(100) face of silicon, 2×1 reconstructed and covered with one hydrogen per dimer atom, after 1.7 hydrogen atoms per square nanometer are swapped for fluorine, recoil ejection of SiF from the surface, single trajectory, recoil energy 8.683 eV, whole SiF group kicked along the outward surface normal, 3 Si–Si bonds to the surface, group's Si atom 1.51 Å below the topmost atom, 1.18 nm² cell, 0 K by r²SCAN molecular dynamics -> magnetic moment within the SiF's atomic spheres (at 8.8 fs) 0.00 μB, magnetic moment within the SiF's atomic spheres (at 19.3 fs) 0.00 μB, magnetic moment within the SiF's atomic spheres (at 29.8 fs) 0.00 μB, magnetic moment within the SiF's atomic spheres (at 44.8 fs) 0.00 μB, magnetic moment within the SiF's atomic spheres (at 61.3 fs) 0.00 μB, magnetic moment within the SiF's atomic spheres (at 79.3 fs) 0.00 μB